Calculated properties

| formula | space group | case | theory | remark | formation energy relative to that of Mg on Co's site [eV] |
|---|---|---|---|---|---|
| CoSi2 (cobalt disilicide) | Fm-3m, #225 | Mg on Si's site near Si on Co's site | DFT-PBEsol | not checked against measurements | -0.71 |